[HSE06] Ti6Ta2Mo (P-3), (0001) surface, 5.6 Å film: workfunction = 3.26 eV
[LDA] ClN2Sr2 (010) surface (C2/c), 8.1 Å film: ionization energy = 1.59 eV
[r2SCAN] PdPtSi4 (11-20) surface (R-3m), 8.2 Å film: workfunction = 4.68 eV
[LDA] Au2PdSn (100) surface (I-4m2), 8.2 Å film (remark: doubtful): density of states N(E) averaged over approximately E_F ± 0.2 eV = 0.468 states/eV per atom
[PET-MAD-S 1.6 (machine-learned potential)] Hf4Se10Ta (P-1), niobium on the hafnium site (site 1 of 2), 1 in 8 (remark: doubtful: it includes the strain energy of another functional's geometry): substitution energy E_sub = 2.09 eV
[HSE06] GeZr2 (100) surface (I4/mmm), 5.8 Å film: calculated bandgap energy = 0.00 eV
[mBEEF] CdHg2Se3 (010) surface (Cc), 19.5 Å film: electron affinity χ = 5.20 eV
[vdW-DF2] As4BGaIn2 (Pmm2), sulfur on the arsenic site (next to 2 B), 1 in 16 (remark: doubtful: the moment doesn't fit the electron count, so bands are partly filled on this k-mesh): total magnetization of the cell = 0.704 μB, largest atomic spin magnetic moment = 0.191 μB
[PET-OMAD-S (machine-learned potential)] AlCu2Ti (P63/mmc), neutral copper monovacancy, 32-atom cell, from the pure elements: E_f = 1.41 eV
[HSE06] CaCl6RbV (P312) (remark: doubtful): calculated largest spacing between adjacent energy levels near the Fermi level = 2.843 eV
[HSE06] kesterite-type CZGeS, boron on the copper site (site 1 of 2), 1 in 8: calculated largest spacing between adjacent energy levels near the Fermi level = 1.577 eV, calculated ε(lowest unoccupied) − ε(highest occupied) = 1.577 eV; vs experimental value: undoped Cu2ZnGeS4 (kesterite, I-4): band gap 1.85 eV (direct)
[r2SCAN+SOC] Al6CuNiPt2 (P3m1), neutral platinum self-interstitial, 30-atom cell, from the pure elements: E_f = -1.65 eV
[HSE06] Br3CsLi2 (P-4m2), selenium on the bromine site (4-fold site), 1 in 24: substitution energy E_sub = 2.79 eV
[r2SCAN] Sc2IrPtIn4 (Amm2), neutral Ir-on-In antisite (12-fold site), 24-atom cell: avg. 1NN radial relaxation around the defect (+ outward, − inward) = -0.147 Å, maximum host-atom displacement = 0.398 Å
[PBEsol] Se5Tl2 (C2/m): bulk modulus = 30 GPa
[PBEsol] Al5Co4Ni (P4/mmm): calculated bandgap energy = 0.00 eV